Simulation summary

At the PBEsol+SOC level, CoNi4Cu3 (P2/m) (+2% biaxial strain in the (001) plane) shows a near-Fermi-level density of states (DOS, window half-width ≈ 0.2 eV) of 1.165 states/eV per atom, a maximum local spin moment of 1.713 μ_B and a maximum absolute local orbital moment of 0.093 μ_B.
At the DFT (r2SCAN) level, Mn8N (Fm-3m) (remark: doubtful) shows a near-Fermi-level density of states (DOS, window half-width ≈ 0.2 eV) of 0.745 states/eV per atom, a degree of spin polarisation around E_F of -36.52 %, a C11 of -79.45 GPa, a C12 of 155.2 GPa, a C44 of 89.78 GPa and a maximum local spin moment of 4.269 μ_B.
According to DFT (r2SCAN), W5Ta (P4/mmm) (+2% biaxial strain in the (001) plane) has a near-Fermi-level density of states (DOS, window half-width ≈ 0.2 eV) of 0.347 states/eV per atom, a strain-induced change in total energy of 19.60 meV atom⁻¹ and a mean in-plane stress σ_∥ (positive = tensile) of 9.683 GPa.
At the hybrid DFT (HSE06) level, Ir5Ni3 (I-4m2) (-0.8% biaxial strain in the (001) plane) shows a near-Fermi-level density of states (DOS, window half-width ≈ 0.2 eV) of 0.948 states/eV per atom, a strain-induced change in total energy of 2.396 meV atom⁻¹ and a mean in-plane stress σ_∥ (positive = tensile) of -4.031 GPa.
According to TPSS, FeIr4Si2 (R-3m) has a near-Fermi-level density of states (DOS, window half-width ≈ 0.2 eV) of 0.341 states/eV per atom, a degree of spin polarisation around E_F of -3.86 % and a maximum local spin moment of 3.044 μ_B.
At the DFT (LDA) level, Ti2MoGe6 (C222) (+1% biaxial strain in the (001) plane, other dimensions held) shows a near-Fermi-level density of states (DOS, window half-width ≈ 0.2 eV) of 0.321 states/eV per atom, a strain-induced change in total energy of 3.230 meV atom⁻¹ and a mean in-plane stress σ_∥ (positive = tensile) of 3.348 GPa.
According to GAM, GaSb2Se (R3m) has a near-Fermi-level density of states (DOS, window half-width ≈ 0.2 eV) of 0.414 states/eV per atom and an average electron speed at the Fermi level of 5.285 10⁵ m/s.
At the DFT (PBEsol) level, CoPtNi2Ge2 (P4mm) shows a near-Fermi-level density of states (DOS, window half-width ≈ 0.2 eV) of 0.711 states/eV per atom.